First-principles data

PBE run on MnCdPI(11-20) surface (P3m1, trigonal), thickness t = 5.9 Å (remark: doubtful: the cells may differ in a second way, such as a distortion that only some of them made, so their differences needn't come from the stated change) finished: net magnetic moment μ = 0.7 μB/atom
PBEsol run on L12 FeNi3 finished: net magnetic moment μ = 1.2 μB/atom; vs observed: saturation moment per atom 1.2 μB (Cu3Au type, 0 K, ordered state)
PBE run on iron rhodium, thin film exposing the (110) face, approximately 8 Å thick, with Ti on the outermost Fe sites finished: net magnetic moment μ = 0.9 μB/atom
PBEsol run on FeCoNi (I4mm), (100) surface, 6.1 Å film finished: net magnetic moment μ = 1.7 μB/atom